VSnO4 (space group I41md, no. 109) was studied in r2SCAN meta-GGA, where its highest zone-centre vibration of the computed cell equals 794.3 cm⁻¹ and its largest spin moment on one atom equals 0.895 μB.
D022 VAl3 (space group I4/mmm) was studied in DFT (PBEsol), where its lattice constant a equals 3.738 Å, its lattice constant c equals 8.246 Å, its density equals 3.801 g/cm³, its mean distance to the nearest neighbour equals 2.643 Å and its mean distance from Al to its 12 nearest neighbours equals 2.736 Å. In experiments on it, a = 3.78, c = 8.321 Å (D022).
Within r2SCAN+D3(BJ)-ATM, KNa2ZnH5 (space group Immm) (-1.5% biaxial strain in the (001) plane) (remark: without LO-TO splitting) is found to have a highest zone-center phonon frequency of 1392 cm-1.
Within DFT (PBEsol), HgBe7S5Se3 (space group P3m1, no. 156) is found to have a hole mass (harmonic mean over directions) of 0.698 m_e, a shear modulus (Hill average) of 49.71 GPa, a Young's modulus (Hill average) of 124.3 GPa, an elastic constant C11 of 147.8 GPa and an elastic constant C12 of 49.77 GPa.
Within SevenNet-0 (machine-learned potential), YRhCoP2 (space group I-4m2, no. 119) (remark: not the ground state) is found to have a bulk modulus of 155 GPa.
ScPtSn (space group P63mc, no. 186) was studied in r2SCAN meta-GGA (remark: doubtful), where its density of states within about 0.2 eV of the Fermi level equals 0.645 states/eV per atom.
Ti2AgPdGa2 (space group P-6m2, no. 187) was studied in PET-OMAD-S (machine-learned potential) (remark: without LO-TO splitting), where its highest zone-center phonon frequency equals 257 cm-1.
Within HSE06+BSE, HP-clinoenstatite MgSiO3 (at 8 GPa) is found to have a refractive index at 589 nm with excitons of 1.722. Experiment gives MgSiO3 (phase not stated) at ambient pressure a refractive index of 1.65 (at 589 nm).
ordered CdSe0.75Te0.25 (space group Pmmm, no. 47) was studied in optB88-vdW (remark: doubtful: it includes the strain energy of another functional's geometry), where its formation energy equals -0.44 eV/atom.
BaNiCl6 (space group R-3m, no. 166) was studied in r2SCAN meta-GGA, where its volume equals 24.5 Å³/atom.
HfAgCu4 (space group F-43m) was studied in DFT (PBEsol) (remark: without LO-TO splitting), where its highest zone-center phonon frequency equals 343 cm-1.
Ag2SiS3 (space group Cc, no. 9) (-3% axial strain along [010] at fixed cross-section) was studied in r2SCAN meta-GGA, where its energy relative to the unstrained cell equals 6.241 meV/atom and its uniaxial stress, positive in tension equals -3.169 GPa.